According to MACE-MPA-0 (machine-learned potential), ordered Mg0.5Zn0.5Y in P4/mmm has a volume of 25.2 Å³/atom.
At the BEEF-vdW level, BaHfAu2Ga2 in Amm2 shows a volume of 23.6 Å³/atom.